[r²SCAN+U+rVV10] orthorhombic copper germanate: average spin moment ms per Cu site including the moments it induces = 1 μB
[DFT (r2SCAN)] CrGdOS2 (C2/m, #12): average spin moment ms per Gd site including the moments it induces = 7 μB
[r²SCAN+U] MoZrScO6 (P4_2nm, #102): average spin moment ms per Mo site including the moments it induces = 1 μB
[r²SCAN+U] MnAcTeO6 (Cc, #9): average spin moment ms per Mn site including the moments it induces = 4 μB
[DFT (r2SCAN)] NiO2F (C222_1, #20): average spin moment ms per Ni site including the moments it induces = 1 μB
[r²SCAN+U+rVV10] VYRbBr6 (P-31c, #163): average spin moment ms per V site including the moments it induces = 3 μB
[r²SCAN+U] SrCrF6 (R-3): average spin moment ms per Cr site including the moments it induces = 2 μB
[DFT (r2SCAN)] CoNbTe2 (Cmce): average spin moment ms per Co site including the moments it induces = 1.2 μB
[DFT (r2SCAN)] GaAg2SrF8 (P2/m, #10): average spin moment ms per Ag site including the moments it induces = 0.50 μB
[DFT (r2SCAN)] Al9Fe2La (P6/mmm, #191) (remark: With all its spins parallel, the crystal lies 15 meV per spin above this order in r2SCAN, which is far less than in the model. So its spins don't follow the model, and none of these values can be relied on): average spin moment ms per Fe site including the moments it induces = 0.54 μB
[DFT (r2SCAN)] FeNbTi4 (C2/m, #12): average spin moment ms per Fe site including the moments it induces = 0.71 μB
[DFT (r2SCAN)] V4TaSb4 (I4/m, #87): average spin moment ms per V site including the moments it induces = 1.36 μB
[r²SCAN+U+rVV10] VCrRbI6 (P312, #149): average spin moment ms per Cr site including the moments it induces = 3 μB, average spin moment ms per V site including the moments it induces = 3 μB
[DFT (r2SCAN)] BaAgSe2O6 (C2/c, #15): average spin moment ms per Ag site including the moments it induces = 1 μB
[r²SCAN+U] Sn3NiLi2O8 (R-3m, #166): average spin moment ms per Ni site including the moments it induces = 2 μB
[r²SCAN+rVV10] Hf2MnNa2Se6 (C2/m, #12): average spin moment ms per Mn site including the moments it induces = 5 μB
[r²SCAN+U+rVV10] Fe(CF3SO3)2·6H2O (P-1): average spin moment ms per Fe site including the moments it induces = 4 μB
[r²SCAN+U] BaSrCo2O6 (P-6m2): average spin moment ms per Co site including the moments it induces = 1 μB
[DFT (r2SCAN)] HfNiCsS3 (P-1, #2): average spin moment ms per Ni site including the moments it induces = 0.84 μB
[r²SCAN+rVV10] C7H8MnO7 (P3_221, #154): average spin moment ms per Mn site including the moments it induces = 5 μB
[DFT (r2SCAN)] VCo2S3 (P2_1/m, #11): average spin moment ms per V site including the moments it induces = 1.38 μB
[r²SCAN+U] Li4CoFe3P4O16 (Pm, #6): average spin moment ms per Co site including the moments it induces = 3 μB
[r²SCAN+U] Al4Eu (I4/mmm, #139): average spin moment ms per Eu site including the moments it induces = 7.08 μB
[DFT (r2SCAN)] double perovskite IrMgLa2O6: average spin moment ms per Ir site including the moments it induces = 1 μB